DFT results

Ga2HfPd9 (#123), fixed HfPd9Sn2 cell
functional: SCAN
calculated band gap: 0.00 eV

Cd2S2TeZn (#156), uniaxial strain ε = -0.75% along [1-100]
functional: DFT (r2SCAN)
remark: doubtful: the gap is so narrow that the bands may be crossed or inverted
calculated band gap: 0.03 eV

MgCoPb (P4/nmm)
functional: hybrid DFT (HSE06)
calculated band gap: 0.00 eV

Ge6SnSi3C6 (Pm), -1% biaxial strain in the (001) plane
functional: r2SCAN0
calculated band gap: 1.68 eV

HI3 (#11), pressurized to 1.5 GPa
functional: HSE06+D3
calculated band gap: 1.39 eV

S2TeZr (#6), +2% isotropic strain within the (001) plane
functional: HSE06+D3(BJ)
calculated band gap: 0.83 eV

Pb3S4Se2Sn3 (#156), uniaxial strain ε = -1% along [11-20]
functional: hybrid DFT (HSE06)
remark: doubtful: the cells may differ in a second way, such as a distortion that only some of them made, so their differences needn't come from the stated change
calculated band gap: 0.41 eV

rock-salt NTa
functional: HISS
calculated band gap: 0.00 eV
experiment: band gap = 0 eV (NaCl type, a metal, no gap)

In3Te2 (#166), pressurized to 2 GPa
functional: TASK
calculated band gap: 0.00 eV

TiZr7 (#71)
functional: DFT-PBEsol
calculated band gap: 0.00 eV

K2Nb2O7Sr (#139)
functional: DFT-PBEsol
calculated band gap: 1.47 eV

alpha-PbO (P4/nmm), +2% uniaxial strain along [110]
functional: MN15-L
calculated band gap: 1.54 eV
experiment: unstrained PbO (litharge (α, tetragonal), P4/nmm): band gap = 1.9 eV

AgAu2CsSe2 (#12), C2/m chemical order, 67% hetero-pairs
functional: hybrid DFT (HSE06)
calculated band gap: 2.60 eV

NaAlSiTe4 (I-4)
functional: DSH
calculated band gap: 2.83 eV

fergusonite LuO4Ta (#15), +1% biaxial (001) strain at constant perpendicular cell length
functional: hybrid DFT (HSE06)
calculated band gap: 5.71 eV

Al5PdY (#123), uniaxial strain ε = -1% along [100]
functional: rVV10
calculated band gap: 0.00 eV

FHLa2S2 (#51)
functional: M08-HX
calculated band gap: 5.18 eV

Ga2Si2O7 (C2/m), -3.6% uniaxial strain along [001], other dimensions held
functional: RS-DDH
calculated band gap: 7.04 eV

MgNi4Si3Y2 (#115)
functional: DFT (r2SCAN)
calculated band gap: 0.00 eV

Mn4Ta5W (#123), pressurized to 12 GPa
functional: r2SCAN+rVV10
calculated band gap: 0.00 eV

Cl4H2Si2 (#14)
functional: HISS+SOC
calculated band gap: 6.41 eV

Zn3S2Se (P-4m2)
functional: hybrid DFT (HSE06)
calculated band gap: 2.85 eV

Al2B2NAs3 (Amm2)
functional: hybrid DFT (HSE06)
calculated band gap: 0.00 eV

O2SeY4 (#166), +1% isotropic strain within the (11-20) plane
functional: hybrid DFT (HSE06)
calculated band gap: 0.00 eV